DFT results

According to DD-RSH-CAM with spin-orbit coupling, Ba3SrNb2O9 (P-3m1) has a computed E_gap of 5.7 eV.
According to PBEsol, LaZn3Ge (Cmcm, #63) has a bulk modulus B_0 of 86 GPa.